Within GGA-PBEsol, PdCuAl2 (Fm-3m) is found to have a resistivity at 300 K of 7.5 μΩ cm.

Within GGA-PBEsol, trigonal TaHf$_{3}$CN$_{3}$ (P3m1) is found to have a resistivity at 300 K of 34.0 μΩ cm.